First-principles data

zirconium monocarbide (No. 225), Sc impurity, element-rich limits at μi = μi(pure element) or where a vacancy formation energy reaches zero, other compounds neglected | r2SCAN meta-GGA (remark: this method missed its lab check; this route is in doubt) | Q (V_Zr mechanism, equilibrium, Zr-rich, from the most stable site): 11.96 eV | equilibrium Ea for Zr-vacancy-assisted diffusion from the ground-state site, C-rich: 10.81 eV